r²SCAN+rVV10 predicts that AgPbSF [P4/nmm] has a magnetic moment per atom of 0.00 μB/atom.